Simulation summary

V6PtSi (Pm-3); PET-OMAD-S (machine-learned potential); bulk modulus 204 GPa
InBaN (P4/nmm); r2SCAN+SOC; volume 24.0 Å³/atom
MoTaSSe3 (P3m1); PBEsol+DMFT; largest lasting moment of a d shell in the paramagnet 0.000 μB; largest instantaneous moment of a d shell 1.757 μB; mass enhancement of the quasiparticles 1.003
AuCa2P (Fm-3m); r²SCAN; density 5.637 g/cm³; mean distance to the nearest neighbour 3.089 Å; lattice constant a 7.134 Å; mean distance from the P site to its 8 nearest neighbours 3.089 Å